HoCo3B2 (P6/mmm, no. 191) by DFT (r2SCAN) (remark: metallic, and in good metals electrons carry most of the heat) → electronic thermal conductivity from the Wiedemann–Franz law at 300 K 44 W/m·K, bulk/shear modulus ratio 1.50, longitudinal speed of sound 6.51 km/s, transverse elastic wave velocity v_t 3.87 km/s, average sound speed v_avg 4.29 km/s, Debye temperature θ_D 580 K, minimum phonon thermal conductivity 1.6 W/m·K
IrPtZn4Ge2 (P-6m2, no. 187) by DFT (r2SCAN) → N(E_F) including spin-orbit coupling 0.17 per eV per atom
Sr2MgBiP (Cmc21) by hybrid DFT (HSE06) → calculated minimum direct energy gap 1.66 eV, calculated E_g^SOC 0.95 eV, calculated direct band gap with SOC 1.29 eV
MnHfTiO6 (P4_2nm, no. 102) by hybrid DFT (HSE06) → calculated VBM–CBM gap 2.48 eV
Li2AcInO4 (I-42m, no. 121) by r2SCAN + SOC → magnitude of the valence-band spin splitting 0.00 meV, energy separation of the spin-split conduction bands 0.00 meV
Pd6Au5Sb (Immm, no. 71) by DFT (r2SCAN) → average Pd Bader charge -0.02 e, average Au Bader charge -0.14 e, average Sb Bader charge 0.79 e
Sr2AuAl7 (P4mm, no. 99) by DFT (r2SCAN) → average Sr Bader charge 1.34 e, average Au Bader charge -2.82 e, average Al Bader charge 0.02 e
CaInSb (Cmcm, no. 63) by r2SCAN+rVV10 → ε_2 at 0.5 eV excluding the intraband (Drude) term 2.0, ε_2 at 0.75 eV excluding the intraband (Drude) term 1.9, ε_2 at 1 eV excluding the intraband (Drude) term 1.9, ε_2 at 1.25 eV excluding the intraband (Drude) term 3.9, ε_2 at 1.5 eV excluding the intraband (Drude) term 4.5, ε_2 at 2 eV excluding the intraband (Drude) term 8.0